DFT results

As measured, HfO2 (phase not stated) has a smallest direct gap of 5.9 eV.
Task: estimate the TPSS result for HfO2 in Pbca.
Answer: theoretical smallest direct gap 4.462 eV

Q: What does PBEsol give for MgKAs in P4/nmm?
A: The volume is 26.3 Å³/atom.